formula & space group & functional & ΔH$_f$ [eV/atom] \\
\hline
ordered NbSe$_{1.5}$Te$_{0.5}$ & P$\bar{6}$m2, hexagonal & HSE06+D3(BJ) & -0.8 \\